DFT results

- Ba4Po3S (Pm-3m, no. 221): DFT (r2SCAN) CBM effective mass 0.38 m₀
- MgCd2Hg2S5 (R3m, no. 160): DFT (LDA) CBM effective mass 0.05 m₀
- BaPbSO6 (P312): TASK CBM effective mass 0.62 m₀
- SrHfAs2O8 (P-3m1, no. 164): DFT (r2SCAN) CBM effective mass 0.51 m₀